With PBEsol, we obtain for a single Cr adatom at a close-packed step of Au(100) (remark: the same calculation in r2SCAN+rVV10 missed its lab check on metal adatoms) an adsorption energy at the step foot, relative to the free atom (negative = bound) of -3.515 eV. Calculations on a Zn atom (bonded to 4 O at 1.88 to 2.02 Å) in a-InZnO (In:Zn = 1:3) (defect-free, quenched sample 5) with r²SCAN with semicore states (remark: such values missed their lab check; a learned potential made the glass) yield a ⁶⁷Zn NMR quadrupolar coupling parameter C_Q of 24.5 MHz. Calculations on the reaction InCH3(g) → InCH3* (adsorption of a growth species) on clean InAs(111)B(2×2) slab (1.92 nm² cell) with rev-vdW-DF2//r²SCAN+rVV10 (remark: not checked against measurements; includes a rearrangement of the surface) yield an adsorption energy (negative values indicate binding) of -1.34 eV. With HISS, we obtain for N on O's site near the interface of amorphous SiO$_2$ on amorphous InGaZnO$_4$ (model 2) (3.5 Å into the amorphous InGaZnO4 from interface 1) (remark: one site in one model; one charge is only metastable; the defect moves or rebonds away from this site; includes a wider rearrangement of the stack; an unsure charge correction; the same calculation in HSE06 missed its lab check) an E$_t$ − E$_v$ (+6/+5), a-InGaZnO$_4$ of -1.29 eV. With ωB97M-V//ωB97X-D3(BJ), we obtain for the gas-phase ion-pair formation e⁻ + NbF5(NMe3) → NbF5⁻ + NMe3⁺ + e⁻ (remark: not checked against measurements) a thermodynamic energy threshold E$_{thr}$ at 0 K of 7.09 eV. With ωB97X-D3(BJ), we obtain for the transition state for the protolysis reaction Ta(CH$_3$)$_3$Cl$_2$ + CH$_3$C(O)OH → Ta(CH$_3$C(O)O)(CH$_3$)$_3$Cl + HCl in the gas phase (singlet path) a breaking Ta–Cl bond length of 2.93 Å, a Mayer bond order of the scissile tantalum–chlorine bond of 0.34, a breaking H–O bond length of 1.41 Å, a Mayer bond order of the scissile hydrogen–oxygen bond of 0.24, a r(Ta–O) for the bond being formed of 2.02 Å and a Mayer bond index for the forming Ta-O bond of 0.76. With HSE06, we obtain for a single Cl atom adsorbed on the Se side of free-standing 2H Janus WSSe monolayer (remark: such sites, shapes and spins missed their lab check) a h_Cl above the outer atomic plane (q = 0) of 2.53 Å, a Bader charge on Cl (q = 0) of -0.38 e, a total magnetic moment (spin only) in charge state -1 of 0.0 Bohr magnetons, a shortest Cl–Se interatomic distance at charge -1 of 3.14 Å, a h_Cl above the outer atomic plane (q = -1) of 2.55 Å and a Bader charge on Cl (q = -1) of -0.77 e. With r2SCAN, we obtain for a Ga atom (bonded to 4 O; 3.18 Å from the defect) at an O vacancy (charge +2; the missing O was bonded to 1 In, 1 Ga and 2 Zn; nearest metals Zn at 1.5 Å, Ga at 2.3 Å, In at 2.4 Å, Ga at 3.2 Å and Zn at 3.3 Å) in a-InGaZnO$_4$ at a low density of 5.53 g/cm³ (remark: not checked against measurements; a learned potential made the glass; without the cell's charged background, about 0.2 eV higher per unit of positive charge; with the core hole its sign may differ) an initial-state chemical shift of the Ga 1s binding energy from its mean in the defect-free film of 0.17 eV and a defect-induced initial-state shift in the Ga 1s binding energy of the same atom of 0.28 eV. Calculations on Al(CH$_3$)F$_2$ adsorbate on Ni$_2$Al$_3$(10$\bar{1}$1), Al-terminated with rev-vdW-DF2 yield a change in zero-point vibrational energy (ZPVE) upon adsorption of 0.01 eV, a ΔΦ upon adsorption (1 adsorbate per 1.21 nm²) of 0.20 eV and a harmonic ν$_{max}$ of the adsorbate of 3014 1/cm. Calculations on the process e⁻ + Cr(CO)$_4$(PF$_3$) → Cr(CO)$_4$ + PF$_3$⁻ (dissociative attachment, gas phase) with PBE0-D3(BJ)//ωB97X-D3(BJ) (remark: not checked against measurements) yield a thermodynamic energy threshold E$_{thr}$ at 0 K of 1.84 eV. Calculations on the reaction HI* → H* + I* on Mo(110) precovered with 2.3 acac per nm² (1.75 nm² cell, acac: acetylacetonate) with r²SCAN+rVV10//rev-vdW-DF2 (remark: not checked against measurements; the layer rearranges into a higher form than its reference, and a lower one may exist; the layer has a lower arrangement that the search missed) yield a Δ$_r$E for separately adsorbed species of -3.04 eV. Calculations on a vanadium-for-silicon substitution in beta-Si$_3$N$_4$ (charge -2, spin 3/2, about Cs symmetry, nucleus: N with 2 Si at 1.66 Å and 1 V at 2.00 Å, 2.0 Å from the atom with the most spin) with HSE06 yield a smallest-magnitude principal value of the ¹⁴N hyperfine tensor of -3.77 MHz, a ¹⁴N principal hyperfine coupling constant (middle by magnitude) of -3.79 MHz, a ¹⁴N HFC tensor principal value of greatest magnitude of -3.97 MHz and a core spin-polarisation contribution to the ¹⁴N Fermi contact term of -0.06 MHz.